crystal	space group	method	Ba 5d contribution to N(E_F) in states per eV per Ba atom	Bi 6s contribution to N(E_F) in states per eV per Bi atom	Bi 6p contribution to N(E_F) in states per eV per Bi atom	Ir 5d contribution to N(E_F) in states per eV per Ir atom	O 2p contribution to N(E_F) in states per eV per O atom
Ba2BiIrO6	Fm-3m	r²SCAN	0.088	0.003	0.059	2.28	0.25